Simulation summary

Calculations on η-AuSn4 (Ccce) with r2SCAN yield a transport spin polarisation Pt (negative for minority spin) of 0.00 %, a minimum plasma frequency over all directions of 5.37 eV, a largest principal value of the plasma frequency tensor of 5.66 eV, a resistivity scaling figure of merit ρ0 × λ of 14.6 10⁻¹⁶ Ω m², a product of bulk resistivity and mean free path along the most favourable axis of 13.2 10⁻¹⁶ Ω m² and a resistivity scaling figure of merit ρ0 × λ (worst axis) of 15.6 10⁻¹⁶ Ω m².
Calculations on Ba2HgSbO6 (Fm-3m) with r2SCAN yield a transport spin polarisation Pt (negative for minority spin) of 0.00 %, a minimum plasma frequency over all directions of 2.82 eV, a largest principal value of the plasma frequency tensor of 2.82 eV, a resistivity scaling figure of merit ρ0 × λ of 25.5 10⁻¹⁶ Ω m², a product of bulk resistivity and mean free path along the most favourable axis of 25.5 10⁻¹⁶ Ω m² and a resistivity scaling figure of merit ρ0 × λ (worst axis) of 25.5 10⁻¹⁶ Ω m².